With rev-vdW-DF2, we obtain for the elementary step SiH₃F* → SiH₃* + F* on the Si-terminated (210) surface of HfSi (cell with b < c < a) a TS F···Si distance (bond cleavage) of 2.22 Å, a transition-state imaginary-mode wavenumber with immobile slab atoms, sign dropped of 221 cm^-1, a net charge on the adsorbate at the saddle point (Bader partitioning) of -1.00 e and a ZPE(TS) − ZPE(reactant state) of -0.07 eV.